Within r²SCAN+U, Li2PbNpCl8 (P-1) is found to have a magnetic moment of 0.25 μB/atom. Within r²SCAN+rVV10, RbZnNpS3 (Cmcm) is found to have a ⟨q_Bader⟩(Rb) of 0.83 e, a ⟨q_Bader⟩(Zn) of 0.84 e, a ⟨q_Bader⟩(Np) of 1.87 e and a ⟨q_Bader⟩(S) of -1.18 e. C12H8B2Br2O2 (P21/c) was studied in r²SCAN+rVV10, where its formation energy equals -0.23 eV per atom. Within r²SCAN+U, iron borate (P21/c) is found to have a formation energy of -2.06 eV per atom. Within DFT (r2SCAN), Ag2SnF7 (C2/c) is found to have a ⟨μ_spin(Ag)⟩ including induced moments of 0.50 μ_B. YTiPd6 (P4/mmm) was studied in DFT (r2SCAN), where its C11 equals 234 GPa, its C12 equals 130 GPa, its C13 equals 124 GPa, its C33 equals 238 GPa, its C44 equals 86.3 GPa and its C66 equals 92.2 GPa. Y12Ge5S28 (P1) was studied in DFT (r2SCAN), where its energy above the convex hull equals 14 meV/atom, its cohesive energy equals 5.09 eV per atom and its calculated density equals 3.99 g/cm^3. Measurements on Y6Ge2.5S14 (alloy, hexagonal, P63) find a density of 4.046 g/cm³ (calculated from X-ray cell). La6Ag2Au (P-3m1) was studied in DFT (r2SCAN), where its bandwidth of hyperbolic dispersion equals 0.00 eV and its mean ε2 over 800–2500 nm (interband only, no Drude term) equals 44. Within DFT (r2SCAN), LaMg2Zn2Sn2 (R-3m) is found to have a 5d-projected electron count per La site in the occupied bands of 2.4, a La 5d-band center vs. E_F (occupied states) of -2.39 eV, a 4f-projected electron count per La site in the occupied bands of 0.2, a La 4f-band center vs. E_F (occupied states) of -1.64 eV, a 3d-projected electron count per Zn site in the occupied bands of 10 and a Zn 3d-band center vs. E_F (occupied states) of -8.14 eV. Y3NiSn3 (C2/m) was studied in DFT (r2SCAN), where its 4d-projected electron count per Y site in the occupied bands equals 2.1, its Y 4d-band center vs. E_F (occupied states) equals -1.93 eV, its 3d-projected electron count per Ni site in the occupied bands equals 8.9, its Ni 3d-band center vs. E_F (occupied states) equals -1.70 eV, its 5s-projected electron count per Sn site in the occupied bands equals 1.3 and its Sn 5s-band center vs. E_F (occupied states) equals -7.70 eV. Sr2Ir3AgSb4 (P-4m2) was studied in DFT (r2SCAN), where its interband imaginary permittivity ε″ at 3 eV equals 6.2 and its interband imaginary permittivity ε″ at 5 eV equals 8.4. SrCoTeO6 (C2) was studied in hybrid DFT (HSE06), where its theoretical minimum direct band gap equals 3.09 eV and its bandgap calculated with spin–orbit coupling (SOC) equals 3.08 eV.